We ran rev-vdW-DF2 on a single I atom bound to the Ir(111) slab already carrying 1.9 C2H5C5H4 fragments per nm² (periodic surface cell of 1.61 square nanometres) and found that its net Bader charge of the adsorbate is -0.09 e, its Δφ on adsorption is 0.08 eV and its highest harmonic wavenumber of the adsorbate is 104 cm⁻¹.
When MoF6 adsorbed on hydroxylated bixbyite In2O3(111), with 3.4 bridging OH per nm² (coverage 0.56 per nm², intact) is calculated with r²SCAN+rVV10 (remark: at best metastable, as a reacted form is lower in r2SCAN+rVV10; a bond of the surface opens), the net Bader charge of the adsorbate is -0.63 e and the vacuum level shift ΔE_vac due to adsorption is 0.96 eV.
When SiCl2OH adsorbed on Si-terminated Mo3Si(110) precovered with 11.8 O per nm² (1.35 nm² cell) is calculated with rev-vdW-DF2 (remark: the surface itself rearranges; the layer rearranges into a lower form than its reference), the net Bader charge of the adsorbate is -0.23 e, the Δφ on adsorption is -0.36 eV and the highest harmonic wavenumber of the adsorbate is 3711 cm⁻¹.
When Hf(CH3)2Cp adsorbed on Hf/N-terminated HfN(100) is calculated with rev-vdW-DF2, the net Bader charge of the adsorbate is -0.36 e, the Δφ on adsorption at 1.03 nm² per adsorbate is -0.08 eV and the highest harmonic wavenumber of the adsorbate is 3142 cm⁻¹.
We ran rev-vdW-DF2 on SiH3SiH2 adsorbed on Mo(321) precovered with 5.4 I per nm² (1.11 nm² cell) (remark: an adsorbate has partly split; an adsorbed state may be short-lived) and found that its net Bader charge of the adsorbate is -0.75 e, its Δφ on adsorption is 0.01 eV and its highest harmonic wavenumber of the adsorbate is 2122 cm⁻¹.
When dmap adsorbed on Al/Ni-terminated NiAl(110) precovered with 2.4 dmap per nm² (1.64 nm² cell, dmap: 1-dimethylamino-2-propoxide) is calculated with rev-vdW-DF2 (remark: the layer rearranges into a higher form than its reference, and a lower one may exist; the layer has a lower arrangement that the search missed), the net Bader charge of the adsorbate is -0.86 e, the Δφ on adsorption is 0.33 eV and the highest harmonic wavenumber of the adsorbate is 3050 cm⁻¹.
When CH₃N(CH)CH₂CH₂N(CH₃)CH₃ adspecies on the Al termination of Ni₂Al₃(101̄1) is calculated with rev-vdW-DF2, the net Bader charge of the adsorbate is -1.63 e, the Δφ on adsorption at 1.21 nm² per adsorbate is -1.08 eV and the highest harmonic wavenumber of the adsorbate is 3035 cm⁻¹.
When CHF₃ on a suspended single layer of WS₂ (undissociated, 0.72 molecules/nm²) is calculated with r²SCAN+rVV10, the net Bader charge of the adsorbate is -0.02 e and the vacuum level shift ΔE_vac due to adsorption is 0.21 eV.
We ran rev-vdW-DF2 on adsorbed (CH₃)₃CNH₂ on Rh(111) with preadsorbed F at 9.9 atoms/nm² (periodic surface cell of 1.01 square nanometres) and found that its net Bader charge of the adsorbate is 0.46 e, its Δφ on adsorption is -1.38 eV and its highest harmonic wavenumber of the adsorbate is 3212 cm⁻¹.
When F adatom on Si-terminated IrSi(011) (axes b < a < c) at an Si precoverage of 15.3 nm⁻² (periodic surface cell of 1.57 square nanometres) is calculated with rev-vdW-DF2 (remark: the surface itself rearranges; the layer is metastable), the net Bader charge of the adsorbate is -0.86 e, the Δφ on adsorption is 0.13 eV and the highest harmonic wavenumber of the adsorbate is 623 cm⁻¹.
When AlH(CH₃) adsorbate on the Al-terminated (100) surface of RuAl precovered with 3.1 C₅H₅ per nm² (periodic surface cell of 1.61 square nanometres) is calculated with rev-vdW-DF2, the net Bader charge of the adsorbate is 0.40 e, the Δφ on adsorption is -0.16 eV and the highest harmonic wavenumber of the adsorbate is 3003 cm⁻¹.
We ran rev-vdW-DF2 on SiH3 adsorbed on Co/Si-terminated CoSi(100) precovered with 0.6 iPr-dad per nm² (1.56 nm² cell, iPr-dad: 1,4-diisopropyl-1,4-diazabutadiene) and found that its net Bader charge of the adsorbate is 0.01 e, its Δφ on adsorption is 0.03 eV and its highest harmonic wavenumber of the adsorbate is 2075 cm⁻¹.
We ran rev-vdW-DF2 on CHCHCCHCH adsorbed on Al/Cu-terminated η2-CuAl(001) (axes b < c < a) and found that its net Bader charge of the adsorbate is -2.50 e, its Δφ on adsorption at 1.23 nm² per adsorbate is -0.20 eV and its highest harmonic wavenumber of the adsorbate is 3021 cm⁻¹.
When acetic acid adsorbed on α-cristobalite SiO2(101) with 4.9 Cl per nm² (undissociated, 0.61 molecules/nm²) is calculated with r²SCAN+rVV10, the net Bader charge of the adsorbate is -0.01 e and the vacuum level shift ΔE_vac due to adsorption is -0.23 eV.
We ran rev-vdW-DF2 on SiH₃N(CH₃)₂ on Si-terminated TaSi₂(101̄2) with a preadsorbed CH₃O density of 7.9 × 10¹⁴ cm⁻² (periodic surface cell of 1.53 square nanometres) (remark: the surface itself rearranges; the layer rearranges into a lower form than its reference; an adsorbed state may be short-lived; it may split as it lands; the layer has a lower arrangement that the search missed; the search may have missed a lower arrangement of the layer; may include a further rebuilding of the surface) and found that its net Bader charge of the adsorbate is 0.01 e, its Δφ on adsorption is -0.07 eV and its highest harmonic wavenumber of the adsorbate is 2998 cm⁻¹.
When NF₃ on free-standing monolayer MoS₂ with 1/16 of the top-layer S atoms removed (undissociated, 0.72 molecules/nm²) is calculated with r²SCAN+rVV10 (remark: at best metastable, as a reacted form is lower in r2SCAN+rVV10), the net Bader charge of the adsorbate is -0.03 e and the vacuum level shift ΔE_vac due to adsorption is 0.02 eV.
We ran r²SCAN+rVV10 on acetic acid adsorbed on β-Si3N4(0001) with 6.0 Cl and 6.0 NH per nm² (coverage 0.67 per nm², intact) and found that its net Bader charge of the adsorbate is -0.01 e and its vacuum level shift ΔE_vac due to adsorption is -0.21 eV.
When HCO/Ti₅Si₃(0001) with mixed Si/Ti termination is calculated with rev-vdW-DF2 (remark: the program warned about an electronic state), the net Bader charge of the adsorbate is -1.67 e, the Δφ on adsorption at 1.44 nm² per adsorbate is -0.16 eV and the highest harmonic wavenumber of the adsorbate is 3026 cm⁻¹.
We ran r²SCAN+rVV10 on Zr(NMe2)4 adsorbed on bare Cu2O(111) (undissociated, 0.81 molecules/nm²) and found that its net Bader charge of the adsorbate is 0.22 e and its vacuum level shift ΔE_vac due to adsorption is -1.11 eV.
When Si2Cl6 adsorbed on Si-terminated tetragonal MoSi2(112) precovered with 2.4 (CH3)3CN per nm² (1.65 nm² cell) is calculated with rev-vdW-DF2, the net Bader charge of the adsorbate is -0.03 e, the Δφ on adsorption is 0.10 eV and the highest harmonic wavenumber of the adsorbate is 589 cm⁻¹.
We ran r²SCAN+rVV10 on Zr(NMe2)4 adsorbed on bare GaN(10-10) (undissociated, 0.55 molecules/nm²) (remark: partly dissociated, with a bond stretched by over 18%) and found that its net Bader charge of the adsorbate is 0.18 e and its vacuum level shift ΔE_vac due to adsorption is -1.05 eV.
We ran rev-vdW-DF2 on SiHI2 adsorbed on Si-terminated NbSi2(10-12) precovered with 3.9 N(CH3)2 per nm² (1.53 nm² cell) (remark: the surface itself rearranges; a bond is so stretched that an adsorbate may be little more than its pieces; the layer rearranges into a higher form than its reference, and a lower one may exist; an adsorbed state may be short-lived) and found that its net Bader charge of the adsorbate is -0.94 e, its Δφ on adsorption is 0.39 eV and its highest harmonic wavenumber of the adsorbate is 1068 cm⁻¹.
When F2 adsorbed on hydroxylated β-Ga2O3(010), with 5.8 terminal OH and 5.8 bridging OH per nm² (coverage 0.73 per nm², intact) is calculated with r²SCAN+rVV10 (remark: partly dissociated, with a bond stretched by over 18%; at best metastable, as a reacted form is lower in r2SCAN+rVV10), the net Bader charge of the adsorbate is -0.45 e and the vacuum level shift ΔE_vac due to adsorption is 0.63 eV.
When Sc(CH3NCH2)(N(CH3)2) adsorbed on Sc/Si-terminated ScSi(010) (axes c < a < b) is calculated with rev-vdW-DF2, the net Bader charge of the adsorbate is -0.65 e, the Δφ on adsorption at 1.16 nm² per adsorbate is -0.20 eV and the highest harmonic wavenumber of the adsorbate is 2967 cm⁻¹.